Calculated properties

[r2SCAN+rVV10] hydroxylated α-cristobalite SiO2(101) (4.9 OH/nm², single silanols), etch step (*CH2)SiF2(CH3) + HF(g) + NH3(g) → *CH3 + NH3(g) + SiF3(CH3)(g) (HF breaking the last Si-C back bond, with NH3 as the proton's relay), lateral cell size: 1.63 nm² (remark: this method missed its lab check on barriers; a higher saddle may lie on the way; a lower adsorbed state, with the proton already passed, may exist; the saddle covers only a later part of the step): ΔE‡ relative to the adsorbed reactants = 1.39 eV
[ωB97M-V//ωB97X-D3(BJ)] gas-phase dissociative electron attachment e⁻ + Ta(NtBu)F → Ta(NtBu) + F⁻ (remark: not checked against measurements; spin-contaminated): 0 K thermochemical limit for the reaction = 2.81 eV
[transition-state theory on optB88-vdW//r2SCAN+rVV10] bare Ru(0001), HfCl4 adsorbed on a full inhibitor layer of N,N-dimethylaniline (bound by PhNMe2 → C8H10N* + ½ H2; 1.9 per nm²), less one molecule per cell,, 1.57 nm² cell, gas at 10 Pa (remark: not checked against measurements; with estimated vibrations): log10 θeq of the intact molecule at 250 °C, neglecting reactions = 0.0
[r²SCAN] amorphous In-Ga-Zn oxide (In:Ga:Zn = 2:1:2) (remark: a learned potential made the glass): ε∞ = 4.21, density = 6.03 g/cm³
[RPBE//rev-vdW-DF2] the reaction W(CH3)* → W(CH2)* + H* on W(110): activation energy from the adsorbed reactant = 0.70 eV
[r2SCAN-D4/SMD//B3LYP-D4 with 12 explicit outer waters] reaction [In(H2O)6]³⁺ + C7H6N2 ⇌ [In(C7H6N2)(H2O)5]³⁺ + H2O in aqueous solution, ligand, in any protonation state: benzimidazole (remark: the same calculation in ωB97M-V/SMD missed its lab check; the method's mean absolute error on like measurements is 1.9 log units): common logarithm of the equilibrium binding constant at 25 °C = 3.1
[r²SCAN] S substituting for Co at the Σ9 (221)[1-10] symmetric tilt grain boundary in fluorite CoSi2, substituting on the most compressed Co site, one solute atom per 1.27 nm² (remark: not checked against measurements): impurity segregation energy with respect to a substitutional lattice site in bulk CoSi2 (negative if bound) = 0.45 eV
[transition-state theory on rev-vdW-DF2//r2SCAN+rVV10] clean Mo(110), Mo(C6H6)2 adsorbed on a full inhibitor layer of bis(dimethylamino)dimethylsilane (bound by SiMe2(NMe2)2 → SiC6H17N2* + ½ H2; 2.0 per nm²), 1.54 nm² supercell, gas pressure 10 Pa (remark: not checked against measurements; a structure isn't fully relaxed; with estimated vibrations): log10 θeq of the intact molecule at 250 °C, neglecting reactions = -7.8
[RPBE//r2SCAN+rVV10] clean (110) facet of rutile-structured TiO2, reaction Ti* + Hacnac(g) → Ti(acnac)* + H* (on O) (acnac = 4-iminopent-2-en-2-olate) at a top Ti atom (originally bonded to 5 O), in-plane supercell area: 1.15 nm2 (remark: not checked against measurements; a state may be metastable; sensitive to the slab's thickness): energy change on ligand uptake = 0.08 eV
[r2SCAN with spin–orbit coupling + Boltzmann transport with a constant relaxation time] Lu4NiGa12 [Im-3m], geometry optimized at the r²SCAN level (remark: the same calculation in r2SCAN missed its lab check on Hall coefficients for a constant mean free path; the mean Hall coefficient's sign depends on the scattering that is assumed): weak-field ordinary Hall coefficient at 295 K = -5.70 ×10⁻¹⁰ m³/C
[HSE] O on B's site beside Cl on N's site in free-standing monolayer h-BN (remark: the same atoms are lower as another defect; depends on the cell's size; not checked against measurements): association energy (neutral defects, positive = bound) = 5.28 eV
[PBEsol + Landauer transport] asymmetric 45.0° grain boundary (4 -4 1)/(-1 -14 10) (Σ99) in CsCl-type RuAl (remark: the same calculation in r2SCAN missed its lab check on pure metals' clean boundaries): RA product = 1.34 fΩ m², average electron reflection coefficient, incident from the (4 -4 1) grain = 64.7 %, average electron reflection coefficient, incident from the (-1 -14 10) grain = 64.4 %, Landauer conductance per unit area = 0.4835 ×10¹⁵ S/m²
[harmonic transition-state theory on rev-vdW-DF2] decomposition of adsorbed CCHCHCO to adsorbed CHCHC and adsorbed CO on the Rh(211) surface (remark: this method missed its lab check on barriers): lg(k_fwd/s⁻¹) at 200 °C = 11.3, lg(k_fwd/s⁻¹) at 300 °C = 11.8, lg(k_fwd/s⁻¹) at 400 °C = 12.1, log₁₀(k_−1/s⁻¹), reverse step, per site with θ = 1 for each reacting adsorbate, T = 300 °C = 1.7
[r²SCAN] amorphous In-Zn mixed oxide with a molar In-to-Zn ratio of 1:5, Zn atom (with a share of the trapped electrons; neighbours O at 1.89, 1.92 and 2.05 Å; nearest metal Zn at 2.77 Å; 2.34 Å from the defect) at interstitial H (charge -1; as a hydroxyl; nearest metals Zn at 2.3 Å, Zn at 2.3 Å, In at 2.5 Å, Zn at 2.6 Å and Zn at 2.6 Å) (remark: such values missed their lab check; a learned potential made the glass; it may ionize in a larger cell; metals trap two of the electrons, and in HSE06 such forms are almost never as stable as charge +1; includes a lasting rearrangement of the glass): ⁶⁷Zn quadrupole coupling C_Q (eQV_zz/h) = -27.4 MHz, asymmetry parameter η of the electric field gradient tensor = 0.54
[HISS] one N atom replacing one O atom in a-InGaZnO4 at a reduced density of 5.53 g/cm³, oxygen position formerly bound to gallium (1.86 Å), zinc (1.96 Å) and indium (2.11 Å) (remark: a learned potential made the glass; not checked against measurements, and a related check on crystals missed; a single hole may be bound too weakly; one site in one model): (0/+) defect level below the bottom of the conduction band = 1.56 eV, (-/0) defect level below the bottom of the conduction band = 0.92 eV, (0/+) defect level above the top of the valence band = 2.01 eV, (-/0) defect level above the top of the valence band = 2.65 eV
[ωB97M-V//ωB97X-D3(BJ)] InCl3 + HCOOH → In(HCOO)Cl2 + HCl (gas-phase protonolysis): quantum tunnelling correction factor at 100 °C from the Eckart model for the highest transition state = 1, quantum tunnelling correction factor at 200 °C from the Eckart model for the highest transition state = 1, quantum tunnelling correction factor at 300 °C from the Eckart model for the highest transition state = 1, quantum tunnelling correction factor at 400 °C from the Eckart model for the highest transition state = 1
[r2SCAN ΔSCF on HSE06 geometries] a-HfO2/a-In2O3 stack, Hf atom (bonded to 6 O at 2.02 to 2.43 Å and 1 F at 2.09 Å; bonded to the added F; 0.7 Å into the amorphous HfO2 from the interface) at an O vacancy with added 2 F (charge 0; 0.8 Å into the amorphous In2O3 from the interface) in a stack (remark: atoms' shifts narrowly missed their lab check; one small model of the interface; the frozen core made Hf's shifts 21% too large in test molecules): EB − ⟨EB⟩ for Hf 4f (average taken inside the amorphous HfO2 without the defect) = 0.17 eV
[r2SCAN molecular dynamics] bare (100) face of Si0.5Ge0.5 reconstructed into a p(2×2) pattern of tilted dimers, recoil ejection of Ge from the surface, kick 50° from the outward normal at a random open azimuth to the Ge atom, which has 2 Ge-Ge and 1 Ge-Si bonds to the surface and is outermost, 1.22 nm² cell at 0 K, one trajectory after a recoil of 11.74 eV: upward displacement of the Ge atom at 14.46 fs = 0.51 Å, upward displacement of the Ge atom at 30.63 fs = 1.01 Å, upward displacement of the Ge atom at 50.62 fs = 1.54 Å, upward displacement of the Ge atom at 71.95 fs = 2.02 Å, upward displacement of the Ge atom at 96.1 fs = 2.52 Å, upward displacement of the Ge atom at 122.44 fs = 3.01 Å
[LAK on r2SCAN geometries] amorphous oxide with a metal composition of In:Ga:Zn = 1:3:6, Ga atom (bonded to 4 O at 1.78 to 1.92 Å), quenched sample no. 2, free of defects (remark: such values missed their lab check; a learned potential made the glass): ⁷¹Ga NMR quadrupolar coupling parameter C_Q = -21.7 MHz
[ωB97M-V//ωB97X-D3(BJ)] the gas-phase dissociation RuH2Cl2⁺ (rearranged) → RuHCl2 + H⁺ (remark: not checked against measurements): dissociation energy (T = 0 K) = 6.82 eV
[RPBE on r2SCAN+rVV10 geometries] Cs single atom on pristine 1T-phase HfSe2 monolayer, free-standing (remark: the same calculation in r2SCAN+rVV10 missed its lab check): −ΔE_ads at the most stable site, relative to the free atom = 2.32 eV
[ωB97M-V//ωB97X-D3(BJ)] gas-phase dissociative electron attachment e⁻ + MoCp2H2 → MoCp2H + H⁻ (remark: not checked against measurements): 0 K thermochemical limit for the reaction = 2.01 eV
[HSE06 on r2SCAN+rVV10 geometries] M-phase (P21/c) HfO2 (001) film with 4 layers of metal ions and vacuum on both sides, clean surface (remark: not checked against measurements; the k-mesh can miss a band edge): mean ionization potential (IP) of the top and bottom surfaces = 8.12 eV, average electron affinity (EA) of the top and bottom surfaces = 2.85 eV, calculated band-gap energy (counting any surface states) = 5.27 eV
[B3LYP-D4/C-PCM] second transition state in the aqueous cleavage of the Si-Si bond of SiH2(OH)-Si(GeH3)3 (a cluster model of SiGe) by OH⁻, 3 further explicit waters, etchant at 1 mol/L, associative path; at this point: Si-Si breaks: d(Si–Si) for the bond to the leaving group = 2.988 Å, magnitude of the imaginary wavenumber = 38 cm^-1
[rev-vdW-DF2] SiH3Cl adsorbed on TiN(111), with a full layer of NH in the places of the next N, coverage 1.08 per nm², intact (remark: not checked against measurements; an idealized termination): adsorption energy (negative if bound) = -0.26 eV
[unimolecular rate theory on r2SCAN-D4//PBE0-D3(BJ)] gaseous Al(C2H5)I2, 10 Pa in 100 Pa of N2 (remark: the same calculation in ωB97M-V missed its lab check on main-group rates): log₁₀ of the overall single-step unimolecular decomposition rate (s⁻¹) at 100 °C = -6.4, log₁₀ of the overall single-step unimolecular decomposition rate (s⁻¹) at 200 °C = -2.4, log₁₀ of the overall single-step unimolecular decomposition rate (s⁻¹) at 300 °C = 0.3, log₁₀ of the overall single-step unimolecular decomposition rate (s⁻¹) at 400 °C = 2.1, thermal decomposition temperature, defined by k = 0.01 s⁻¹ for total one-step unimolecular decomposition = 215 °C
[ωB97M-V//ωB97X-D3(BJ)] gas-phase dissociation GaMe2(iPr) → GaMe2 + iPr (remark: not checked against measurements): bond cleavage energy at 0 K = 2.81 eV
[ωB97M-V//ωB97X-D3(BJ)] the gas-phase dissociation ZnMe(NiPr2)⁻ → ZnMe⁻ + NiPr2 (remark: not checked against measurements; the ion is at best metastable): dissociation energy (T = 0 K) = 1.86 eV
[r²SCAN] bixbyite indium(III) oxide, H_i–V_O complex, total spin moment of 0 μB in the +3 charge state and 1 μB in the +2 charge state (remark: one charge is never the lowest (negative U); the pair isn't bound at some charges; the host also self-traps holes; such values missed their lab check): emission bandwidth at 0 K for hole capture by a center of charge +2 = 0.36 eV
[transition-state theory with Eckart tunneling on r2SCAN-D4//ωB97X-D3(BJ)] gas-phase reaction CoCp2 + Si(OH)(NH2)3 → Co(OSi(NH2)3)Cp + CpH, second reactant: a molecular model of a silanol on nitride; surface modeled: silicon nitride (remark: not checked against measurements; another of the model's groups binds in the highest saddle, which may lie too low; needs a change of spin, so may be far slower): log₁₀ k∞(100 °C) on the quartet PES (k∞ in cm³ molecule⁻¹ s⁻¹) = -25.7, log₁₀ k∞(200 °C) on the quartet PES (k∞ in cm³ molecule⁻¹ s⁻¹) = -23.4, log₁₀ k∞(300 °C) on the quartet PES (k∞ in cm³ molecule⁻¹ s⁻¹) = -21.9, log₁₀ k∞(400 °C) on the quartet PES (k∞ in cm³ molecule⁻¹ s⁻¹) = -20.9
[r2SCAN+rVV10] otherwise chlorine-covered, 2×1-reconstructed (001) surface of silicon, reaction Al(CH3)3(g) → Al(CH3)2* + CH3* (dissociative adsorption) at the two atoms of one dimer (bare Si and bare Si), computational cell spanning 2.36 nm^2: newly formed Al–Si bond distance in the final state = 2.50 Å, newly formed C–Si bond distance in the final state = 1.88 Å
[r²SCAN] β-silicon nitride [P6_3/m], Mn_Si defect, total spin moment of 4 μB in the -1 charge state and 5 μB in the -2 charge state (remark: such values missed their lab check): PL FWHM (0 K, electron capture, initial charge -1) = 0.60 eV, emission bandwidth at 0 K for hole capture by a center of charge -2 = 0.58 eV